We ran r2SCAN+rVV10 on hydroxylated monoclinic ZrO$_2$(001), with 7.5 bridging OH per nm², after replacing 7.5 OH per nm² by Cl (A = 1.07 nm² per surface cell) and found that its number of cleaved back bonds in the supercell is 0.

When initially bare α-Al2O3(1-102), after replacing 0.8 O per nm² by S (A = 1.22 nm² per surface cell) is calculated with r2SCAN+rVV10, the number of cleaved back bonds in the supercell is 0.

When bare Ru(10$\bar{1}$0) following bromine adsorption, 6.5 × 10¹⁴ cm⁻² Br added (A = 0.92 nm² per surface cell) is calculated with r2SCAN+rVV10 (remark: r2SCAN+rVV10's magnetism here may be an artefact), the number of cleaved back bonds in the supercell is 0.

We ran r2SCAN+rVV10 on bare W(100) following fluorine adsorption, 20.0 × 10¹⁴ cm⁻² F added (A = 0.80 nm² per surface cell) (remark: a rebuilt layer, which a real surface needn't reach; r2SCAN+rVV10's magnetism here may be an artefact) and found that its number of cleaved back bonds in the supercell is 6.

We ran r2SCAN+rVV10 on initially bare hexagonal La$_2$O$_3$(0001) after adsorption of 5.8 HBr per nm² (A = 1.20 nm² per surface cell) (remark: a rebuilt layer, which a real surface needn't reach) and found that its number of cleaved back bonds in the supercell is 10.

When AlN(0001) at 3 F per 4 top-layer Al, in which 6.0 N atoms per nm² have each been replaced by 3 F (A = 1.00 nm² per surface cell) is calculated with r2SCAN+rVV10 (remark: a rebuilt layer, which a real surface needn't reach; the polar slab has an unscreened field), the number of cleaved back bonds in the supercell is 3.

We ran r2SCAN+rVV10 on initially clean GaN(10$\bar{1}$0) with 3.0 adsorbed HBr molecules per nm² (A = 0.99 nm² per surface cell) and found that its number of cleaved back bonds in the supercell is 0.

We ran r2SCAN+rVV10 on the (100) face of cubic TaN carrying 2.6 adsorbed hydrogen atoms per nm², with no adsorbates beforehand (A = 0.77 nm² per surface cell) (remark: r2SCAN+rVV10's magnetism here may be an artefact; the starting surface has a lower form) and found that its number of cleaved back bonds in the supercell is 0.

We ran r2SCAN+rVV10 on initially bare NbN(100) with 2.6 N per nm² removed and 3 Cl put in place of each (A = 0.78 nm² per surface cell) and found that its number of cleaved back bonds in the supercell is 0.

When F-covered GaAs(110) at a coverage of 4.4 F atoms/nm², starting from the clean surface (A = 1.35 nm² per surface cell) is calculated with r2SCAN+rVV10 (remark: a rebuilt layer, which a real surface needn't reach), the number of cleaved back bonds in the supercell is 8.

When bare Nb(110) following iodine adsorption, 1.1 × 10¹⁴ cm⁻² I added (A = 0.92 nm² per surface cell) is calculated with r2SCAN+rVV10, the number of cleaved back bonds in the supercell is 0.

When SrTiO$_3$(001) (tetragonal, SrO-terminated), bare before adsorption of 0.8 HBr per nm² (A = 1.21 nm² per surface cell) is calculated with r2SCAN+rVV10, the number of cleaved back bonds in the supercell is 0.

We ran r2SCAN+rVV10 on the (11$\bar{2}$0) face of 4H-SiC, initially bare, after uptake of 29.8 F per square nanometre (A = 1.07 nm² per surface cell) (remark: a rebuilt layer, which a real surface needn't reach) and found that its number of cleaved back bonds in the supercell is 28.

When bare Ag(111) following oxygen adsorption, 1.2 × 10¹⁴ cm⁻² O added (A = 0.86 nm² per surface cell) is calculated with r2SCAN+rVV10, the number of cleaved back bonds in the supercell is 0.

When initially bare amorphous InGaZnO4, after replacing 7.7 O per nm² by 2 Cl each (1.16 nm² cell) is calculated with r2SCAN+rVV10 (remark: a rebuilt layer, which a real surface needn't reach; one patch of a glass that a learned potential made), the number of cleaved back bonds in the supercell is 2.

When initially bare anatase TiO2(001), after replacing 7.0 O per nm² by 2 Cl each (1.28 nm² cell) is calculated with r2SCAN+rVV10 (remark: a rebuilt layer, which a real surface needn't reach; the starting surface has a lower form), the number of cleaved back bonds in the supercell is 3.